Computed values

hydroxylated monoclinic HfO2(-111), with 2.3 terminal OH and 2.3 bridging OH per nm², tetrakis(dimethylamido)hafnium adsorbed on a full inhibitor layer of aniline (bound by aniline + OH* → C6H6N* + H2O; 4.6 per nm²), less one molecule per cell,, 1.31 nm² cell
functional: optB88-vdW//r2SCAN+rVV10
remark: not checked against measurements
molecular adsorption energy (negative if bound): -0.95 eV

clean W(110) surface, (cyclopentadienyl)tris(dimethylamido)zirconium adsorbed on a full inhibitor layer of aniline (bound by aniline → C6H6N* + ½ H2; 2.7 per nm²), less one molecule per cell,, in-plane cell area 1.48 nm²
functional: r2SCAN+rVV10
remark: not checked against measurements
molecular adsorption energy (negative if bound): -1.77 eV

OH-terminated amorphous SiO2 (4.1 OH nm⁻²), HfCl4 adsorbed on a full inhibitor layer of (dimethylamino)dimethyl(3,3,3-trifluoropropyl)silane (bound by SiMe2(C2H4CF3)(NMe2) + H* → SiC5H10F3* + C2H7N; 2.1 per nm²), less one molecule per cell,, in-plane cell area 1.45 nm²
functional: optB88-vdW//r2SCAN+rVV10
remark: not checked against measurements; one patch of a glass that a learned potential made; the slab has a lower form
molecular adsorption energy (negative if bound): -1.00 eV

clean TiN(100), trimethylindium adsorbed on a full inhibitor layer of butanethiol (bound by BuSH → C4H9S* + ½ H2; 5.6 per nm²), less one molecule per cell,, in-plane cell area 1.78 nm²
functional: optB88-vdW//r2SCAN+rVV10
remark: not checked against measurements; its electronic state is in doubt; the reference layer relaxed to a lower form
molecular adsorption energy (negative if bound): -0.57 eV

bare Ru(0001), bis(cyclopentadienyl)cobalt adsorbed on a full inhibitor layer of acetic acid (bound by AcOH → C2H3O2* + ½ H2; 7.6 per nm²), 1.57 nm² cell
functional: r2SCAN+rVV10
remark: not checked against measurements
molecular adsorption energy (negative if bound): -0.36 eV

clean Cu(111) surface, (cyclopentadienyl)tris(dimethylamido)hafnium adsorbed on a full inhibitor layer of (dimethylamino)dimethyl(octyl)silane (bound by SiMe2(nOct)(NMe2) → SiC12H28N* + ½ H2; 1.3 per nm²), in-plane cell area 1.48 nm²
functional: r2SCAN+rVV10
remark: not checked against measurements
molecular adsorption energy (negative if bound): -0.77 eV